Calculated properties

Within HSE06+D3(BJ), H at an interstitial site near the interface between the MoS2 monolayer and its amorphous SiO2 overlayer (depth 0.4 Å in 1L-MoS2 (from interface 2), 1 O neighbours at q = +1, 1 S neighbours at q = -1) (remark: one site in one model; this method missed its lab check) is found to have an A_iso(95Mo) of the atom with the highest spin population, q = 0 of 41.7 MHz.

Within hybrid DFT (HSE06), Mo on Al's site near the interface of amorphous Al2O3 on amorphous InGa3Zn2O8 (0.0 Å into the amorphous InGa3Zn2O8 from interface 1, at a site bonded to 5 O) (remark: one site in one model; this method missed its lab check) is found to have an A_iso(95Mo) of the atom with the highest spin population, q = +2 of 80.1 MHz.